DFT results

According to r²SCAN+rVV10, Mg3(PO4)2·8H2O (C2/c) has a single-layer ionisation potential of 6.60 eV, an E_vac − E_CBM (monolayer) of 1.02 eV, a monolayer thickness t (top to bottom atomic plane) of 6.62 Å, an interlayer spacing in the crystal of 6.81 Å and a closest atomic contact between neighboring layers of 1.77 Å.

According to r²SCAN+rVV10, S8 Sn3 Te1 (R-3m) has a single-layer ionisation potential of 6.11 eV, an E_vac − E_CBM (monolayer) of 5.14 eV, a monolayer thickness t (top to bottom atomic plane) of 2.99 Å, a single-layer strain on separation from the parent crystal of -0.2 %, an interlayer spacing in the crystal of 6.01 Å and a closest atomic contact between neighboring layers of 3.66 Å.

According to r²SCAN+rVV10, HfS2 (hafnium sulfide) (P6_3/mmc) has a single-layer ionisation potential of 6.70 eV, an E_vac − E_CBM (monolayer) of 5.08 eV, a monolayer thickness t (top to bottom atomic plane) of 2.88 Å, a single-layer strain on separation from the parent crystal of 0.0 %, an interlayer spacing in the crystal of 6.45 Å and a closest atomic contact between neighboring layers of 3.58 Å.

At the r²SCAN+rVV10 level, I1 Rh1 Se1 (P2_1/m) shows a single-layer ionisation potential of 5.42 eV, an E_vac − E_CBM (monolayer) of 4.19 eV, a monolayer thickness t (top to bottom atomic plane) of 3.17 Å, an interlayer spacing in the crystal of 6.22 Å and a closest atomic contact between neighboring layers of 3.87 Å.

According to r²SCAN+rVV10, F4 In1 Sb1 (P2_1/c) has a single-layer ionisation potential of 6.32 eV, an E_vac − E_CBM (monolayer) of 1.89 eV, a monolayer thickness t (top to bottom atomic plane) of 3.12 Å, an interlayer spacing in the crystal of 4.29 Å and a closest atomic contact between neighboring layers of 2.82 Å.

At the r²SCAN+rVV10 level, InZrI6 (indium zirconium iodide) (C2) shows a single-layer ionisation potential of 5.05 eV, an E_vac − E_CBM (monolayer) of 4.89 eV, a net magnetisation M of the isolated layer of 1 μB per formula unit, a monolayer thickness t (top to bottom atomic plane) of 3.35 Å, a single-layer strain on separation from the parent crystal of 0.3 % and an interlayer spacing in the crystal of 6.78 Å.

According to r²SCAN+rVV10, B2 Li2 O6 Sn1 (P-3) has a single-layer ionisation potential of 6.17 eV, an E_vac − E_CBM (monolayer) of 1.33 eV, a monolayer thickness t (top to bottom atomic plane) of 3.45 Å, a single-layer strain on separation from the parent crystal of 0.0 %, an interlayer spacing in the crystal of 5.61 Å and a closest atomic contact between neighboring layers of 2.65 Å.

According to r²SCAN+rVV10, Cr1 S4 Sb1 (C2/m) has a single-layer ionisation potential of 6.68 eV, an E_vac − E_CBM (monolayer) of 5.90 eV, a monolayer thickness t (top to bottom atomic plane) of 2.88 Å, an interlayer spacing in the crystal of 5.85 Å and a closest atomic contact between neighboring layers of 3.66 Å.

According to r²SCAN+rVV10, Sb1 Sc1 Se3 (P2_1/m) has a single-layer ionisation potential of 5.56 eV, an E_vac − E_CBM (monolayer) of 4.60 eV, a monolayer thickness t (top to bottom atomic plane) of 6.62 Å, an interlayer spacing in the crystal of 9.66 Å and a closest atomic contact between neighboring layers of 3.83 Å.

At the r²SCAN+rVV10 level, La2SiAt2 (P-3m1) shows a single-layer ionisation potential of 4.93 eV, an E_vac − E_CBM (monolayer) of 4.41 eV, a monolayer thickness t (top to bottom atomic plane) of 7.72 Å, a single-layer strain on separation from the parent crystal of 0.0 %, an interlayer spacing in the crystal of 11.18 Å and a closest atomic contact between neighboring layers of 4.32 Å.

At the r²SCAN+rVV10 level, CaSb2O4 (C2/m) shows a single-layer ionisation potential of 5.33 eV, an E_vac − E_CBM (monolayer) of 1.89 eV, a monolayer thickness t (top to bottom atomic plane) of 6.16 Å, an interlayer spacing in the crystal of 9.42 Å and a closest atomic contact between neighboring layers of 3.60 Å.

At the r²SCAN+rVV10 level, Cl8 Pa2 S1 (C2/m) shows a single-layer ionisation potential of 7.44 eV, an E_vac − E_CBM (monolayer) of 5.57 eV, a monolayer thickness t (top to bottom atomic plane) of 4.97 Å, an interlayer spacing in the crystal of 6.70 Å and a closest atomic contact between neighboring layers of 3.24 Å.

At the r²SCAN+rVV10 level, ZnWO4 (zinc tungsten oxide) (C2/c) shows a single-layer ionisation potential of 7.94 eV, an E_vac − E_CBM (monolayer) of 3.94 eV, a monolayer thickness t (top to bottom atomic plane) of 4.42 Å, an interlayer spacing in the crystal of 6.19 Å and a closest atomic contact between neighboring layers of 2.71 Å.

At the r²SCAN+rVV10 level, BiGaS3 (bismuth gallium sulfide) (Ama2) shows a single-layer ionisation potential of 6.47 eV, an E_vac − E_CBM (monolayer) of 4.28 eV, a monolayer thickness t (top to bottom atomic plane) of 7.76 Å, an interlayer spacing in the crystal of 10.69 Å and a closest atomic contact between neighboring layers of 3.54 Å.

At the r²SCAN+rVV10 level, IrBr2Cl (C2/m) shows a single-layer ionisation potential of 6.14 eV, an E_vac − E_CBM (monolayer) of 3.98 eV, a monolayer thickness t (top to bottom atomic plane) of 2.79 Å, a single-layer strain on separation from the parent crystal of 0.0 %, an interlayer spacing in the crystal of 5.92 Å and a closest atomic contact between neighboring layers of 3.70 Å.

According to r²SCAN+rVV10, BaTe2 (barium telluride) (C2/m) has a single-layer ionisation potential of 4.49 eV, an E_vac − E_CBM (monolayer) of 3.03 eV, a monolayer thickness t (top to bottom atomic plane) of 2.78 Å, an interlayer spacing in the crystal of 5.52 Å and a closest atomic contact between neighboring layers of 3.71 Å.

According to r²SCAN+rVV10, SnS (tin sulfide) (P4/nmm) has a single-layer ionisation potential of 4.76 eV, an E_vac − E_CBM (monolayer) of 3.04 eV, a monolayer thickness t (top to bottom atomic plane) of 2.96 Å, a single-layer strain on separation from the parent crystal of 0.6 %, an interlayer spacing in the crystal of 6.29 Å and a closest atomic contact between neighboring layers of 3.73 Å.

At the r²SCAN+rVV10 level, Bi3IrS6 (bismuth iridium sulfide) (P2_1/m) shows a single-layer ionisation potential of 4.51 eV, an E_vac − E_CBM (monolayer) of 3.47 eV, a monolayer thickness t (top to bottom atomic plane) of 7.83 Å, an interlayer spacing in the crystal of 8.50 Å and a closest atomic contact between neighboring layers of 3.10 Å.

At the r²SCAN+rVV10 level, Mn2 S6 Te1 (C2/m) shows a single-layer ionisation potential of 5.84 eV, an E_vac − E_CBM (monolayer) of 5.26 eV, a monolayer thickness t (top to bottom atomic plane) of 2.93 Å, an interlayer spacing in the crystal of 5.79 Å and a closest atomic contact between neighboring layers of 3.37 Å.

According to r²SCAN+rVV10, Sc1 Si1 Te3 (P-31m) has a single-layer ionisation potential of 5.66 eV, an E_vac − E_CBM (monolayer) of 4.74 eV, a monolayer thickness t (top to bottom atomic plane) of 3.72 Å, a single-layer strain on separation from the parent crystal of 0.0 %, an interlayer spacing in the crystal of 7.16 Å and a closest atomic contact between neighboring layers of 4.09 Å.

At the r²SCAN+rVV10 level, Cu2WS4 (P-42m) shows a single-layer ionisation potential of 5.87 eV, an E_vac − E_CBM (monolayer) of 4.10 eV, a monolayer thickness t (top to bottom atomic plane) of 2.58 Å, a single-layer strain on separation from the parent crystal of 0.0 %, an interlayer spacing in the crystal of 5.19 Å and a closest atomic contact between neighboring layers of 3.67 Å.

According to r²SCAN+rVV10, AlTe (P-3m1) has a single-layer ionisation potential of 5.54 eV, an E_vac − E_CBM (monolayer) of 3.16 eV, a monolayer thickness t (top to bottom atomic plane) of 5.06 Å, a single-layer strain on separation from the parent crystal of -0.2 %, an interlayer spacing in the crystal of 8.63 Å and a closest atomic contact between neighboring layers of 4.29 Å.

At the r²SCAN+U+rVV10 level, SnVI4 (tin vanadium iodide) (C2/m) shows a single-layer ionisation potential of 5.52 eV, an E_vac − E_CBM (monolayer) of 3.19 eV, a net magnetisation M of the isolated layer of 3 μB per formula unit, a monolayer thickness t (top to bottom atomic plane) of 3.56 Å, an interlayer spacing in the crystal of 6.88 Å and a closest atomic contact between neighboring layers of 4.08 Å.

At the r²SCAN+rVV10 level, Bi4 P6 S18 (P2_1/c) shows a single-layer ionisation potential of 6.26 eV, an E_vac − E_CBM (monolayer) of 3.90 eV, a monolayer thickness t (top to bottom atomic plane) of 10.61 Å, an interlayer spacing in the crystal of 10.11 Å and a closest atomic contact between neighboring layers of 3.14 Å.